DFT results

We ran DFT-r2SCAN on Zr3N in R-3c and found that its interband ε2 (3 eV) is 12 and its interband ε2 (5 eV) is 7.2. We ran r2SCAN+rVV10 on C13H10ClNO in P-1 and found that its electrons per atom (filled shells, N 2p) is 3.7, its band centre from the valence band top (filled shells, N 2p) is -5.99 eV, its electrons per atom (filled shells, Cl 3p) is 5.1 and its band centre from the valence band top (filled shells, Cl 3p) is -3.22 eV. When Sr2AgAu3As4 in P-4m2 is calculated with DFT-r2SCAN, the electrons per atom (filled shells, As 4p) is 4.0 and the band centre from the Fermi level (filled shells, As 4p) is -3.46 eV. We ran DFT-HSE06 on potassium monogermanide (KGe) in I41/acd and found that its theoretical least direct gap is 1.74 eV and its theoretical band gap with spin-orbit coupling is 1.48 eV. We ran r2SCAN+rVV10 on Tl2Bi2NpS6 in C2/m and found that its site moments (Np) is 2.95 μB. We ran DFT-r2SCAN on TiTaMoRu in F-43m and found that its states at Fermi level with spin-orbit coupling is 0.85 per eV per atom. We ran r2SCAN+rVV10 on PtSe2Cl2 in C2/m and found that its hole mass (along b) is 0.40 m_e, its hole mass (along c) is 0.72 m_e and its hole mass (normal to the bc plane) is 4.8 m_e. We ran DFT-r2SCAN on Ba2ZnO2F2 in I4/mmm and found that its electron density of states mass is 0.56 m_e, its effective density of conduction states at 300 K is 1.1e+19 per cm³, its distance to the next conduction band is 0.43 eV, its hole mass is 0.73 m_e, its hole density of states mass is 2.1 m_e and its effective density of valence states at 300 K is 7.5e+19 per cm³. When Sr6Sb3As in P21/c is calculated with r2SCAN+rVV10, the electron density of states mass is 0.22 m_e, the effective density of conduction states at 300 K is 2.5e+18 per cm³, the distance to the next conduction band is 0.18 eV, the hole mass is 1.9 m_e, the hole density of states mass is 2.0 m_e and the effective density of valence states at 300 K is 7.1e+19 per cm³. When Na3Bi2InS6 in C2/m is calculated with DFT-r2SCAN, the mean Bader charge (Na) is 0.86 e, the mean Bader charge (Bi) is 1.39 e, the mean Bader charge (In) is 1.45 e and the mean Bader charge (S) is -1.14 e. When TlAgOsCl6 in C2 is calculated with r2SCAN+rVV10, the field gradient Vzz (Tl) is 5.49 ×10²¹ V/m², the field gradient's asymmetry (Tl) is 0.28, the field gradient Vzz (Ag) is -6.89 ×10²¹ V/m² and the field gradient's asymmetry (Ag) is 0.60. We ran r2SCAN+U on In2CrF6 in P-1 and found that its Neel temperature is 2.7 K, its mean field temperature is 4.8 K, its Curie Weiss temperature is -2.8 K, its magnon bandwidth is 0.84 meV, its fastest magnon speed is 0.47 km/s and its slowest magnon speed is 0.08 km/s. When CsKCl2 in R-3m is calculated with r2SCAN+rVV10, the electron density of states mass is 0.43 m_e, the effective density of conduction states at 300 K is 7.2e+18 per cm³, the distance to the next conduction band is 1.50 eV, the hole mass is 4.4 m_e, the hole density of states mass is 7.4 m_e and the effective density of valence states at 300 K is 5e+20 per cm³. We ran DFT-HSE06 on Na2SrPuS4 in P2/m and found that its theoretical band gap is 1.55 eV. When Fr2NbSCl5 in I4mm is calculated with r2SCAN+rVV10, the theoretical least direct gap is 2.31 eV, the theoretical band gap with spin-orbit coupling is 2.18 eV and the theoretical least direct gap with spin-orbit coupling is 2.29 eV. When K2CaNb2O7 in I4/mmm is calculated with DFT-r2SCAN, the theoretical least direct gap is 2.43 eV.